## Mg2GeSi2O8 (C2/m), (001) surface, 22.9 Å film
DFT-PBEsol results
CBM depth below vacuum: 4.1 eV

## L12 FePd3 (Pm-3m), (311) surface, 4.6 Å film
DFT-PBEsol results
total magnetic moment per atom: 1.1 μB per atom

## Al5Mo (No. 167), bismuth substitutional on aluminum (next to 10 Al and 2 Mo), 10% Bi
r²SCAN+rVV10 results
electronic density of states near the Fermi level (within about 0.4 eV): 0.392 states/eV per atom

## Ga3Sc2YN6 (No. 12), germanium substitutional on gallium (site 1 of 2), 1 in 9
DFT-r2SCAN results
lattice parameter a: 5.451 Å
lattice constant b: 9.514 Å
c-axis lattice parameter: 5.336 Å
average bond length at the dopant site (6 nearest neighbors): 2.113 Å
relative change in mean atomic volume: -0.408 %

## SnMo3S6Se2 (No. 156), phosphorus substitutional on sulfur (site 2 of 6), 1 in 18
DFT-HSE06 results
remark: doubtful: it includes the strain energy of another functional's geometry
substitution energy E_sub: 1.7 eV

## Ga4As3Bi (No. 38)
WC results
computed E_LUMO − E_HOMO: 0.000 eV

## CdCu2SiSe3Te(010) surface (No. 8), 8.2 Å film
DFT-PBEsol results
ionisation energy: 5.4 eV

## AgBaSF (No. 129), bromine substitutional on sulfur, 1 in 8
DFT-PBEsol results
computed largest eigenvalue gap in the neighborhood of the Fermi level: 1.466 eV
computed E_LUMO − E_HOMO: 0.000 eV

## SnGeS3 (No. 14), 2D sheet, 2 layers
DFT (LDA) results
CBM depth below vacuum: 4.0 eV

## Pd8Au2Te (C2/m), (110) surface, 11.6 Å film
DFT-HSE06 results
remark: doubtful: it includes the strain energy of another functional's geometry
surface energy: 1.3 J/m2

## BaO8Cl2 (No. 70), nitrogen substitutional on oxygen (2-fold site), 1 in 32
DFT-HSE06 results
computed largest eigenvalue gap in the neighborhood of the Fermi level: 4.285 eV
computed E_LUMO − E_HOMO: 2.679 eV
total magnetic moment per cell: 1 μ_B
maximum atom-resolved spin moment: 0.498 μ_B

## Ga3NiPt4Y2 (No. 21)
DFT-HSE06 results
electronic density of states near the Fermi level (within about 0.4 eV): 0.385 states/eV per atom

## Ga7InSe5S3 (No. 1), bromine substitutional on sulfur (site 3 of 3), 1 in 6
HSE06+D3(BJ) results
remark: doubtful: the run may have ended in a false, metastable or unconverged electronic or spin state
computed largest eigenvalue gap in the neighborhood of the Fermi level: 0.745 eV
computed E_LUMO − E_HOMO: 0.000 eV
total magnetic moment per cell: 0.500 μ_B
maximum atom-resolved spin moment: 0.074 μ_B

## Au6Ag5In, (001) film, about 12 Å thick ({110} on the underlying tetragonal axes)
HISS results
electron work function: 4.5 eV

## phenacite-type germanium nitride(10-10) surface, 13.9 Å film
DFT-HSE06 results
computed electronic band gap: 2.7 eV

## MnCuYTe3 (No. 63), 2D sheet, 2 layers
DFT-HSE06 results
remark: doubtful
CBM depth below vacuum: 4.4 eV